With PBEsol on rescaled r²SCAN geometries, we obtain for Mo3Si (Pm-3n) (remark: not checked against measurements) a bulk ballistic conductance per area at 300 K (along [110]) of 0.771 ×10¹⁵ S/m².